compound; space group; case; functional; result
Ga4NAs2Sb; I-42m; O substituting for N, 1 in 4; DFT-r2SCAN; "lattice parameter along the a axis 5.537 angstrom; unit-cell parameter c 10.77 angstrom; average distance from the impurity site to the 4 nearest atoms 2.083 angstrom; relative change in volume per atom 1.087 %"
Au2Cu2Sn; #107; -; DFT-r2SCAN; "lattice parameter along the a axis 3.414 angstrom; unit-cell parameter c 14.11 angstrom"
Hf2ZrS4Se2; #8; -; HSE06+D3; "lattice parameter along the a axis 19.06 angstrom; unit-cell parameter b 3.669 angstrom; unit-cell parameter c 6.148 angstrom; density 5.672 g cm⁻³; mean distance to the closest neighbouring atom 2.560 angstrom; interaxial angle β in the conventional cell 90.09 degrees"
Fe2CoPd9; #123; -; DFT-r2SCAN; "lattice parameter along the a axis 3.849 angstrom; unit-cell parameter c 11.62 angstrom"
MgSnPAs; #24; sulfur dopant on an arsenic site (SAs), 1-in-8 replacement; DFT-r2SCAN; "lattice parameter along the a axis 5.897 angstrom; unit-cell parameter b 6.031 angstrom; unit-cell parameter c 11.80 angstrom; average distance from the impurity site to the 4 nearest atoms 2.591 angstrom; relative change in volume per atom -0.219 %"
CdHg7S4Se4; Pm; -; DFT-r2SCAN; "lattice parameter along the a axis 7.413 angstrom; unit-cell parameter b 4.277 angstrom; unit-cell parameter c 14.18 angstrom"
Sr2TaNO3; #63; -; DFT-HSE06; "lattice parameter along the a axis 12.45 angstrom; unit-cell parameter b 5.780 angstrom; unit-cell parameter c 5.720 angstrom"
europium diiodide; #14; chlorine dopant on an iodine site (ClI) (4-fold site), 1-in-16 replacement; DFT-PBEsol; "lattice parameter along the a axis 7.426 angstrom; unit-cell parameter b 8.046 angstrom; unit-cell parameter c 7.678 angstrom; average distance from the impurity site to the 4 nearest atoms 3.135 angstrom; relative change in volume per atom -1.923 %"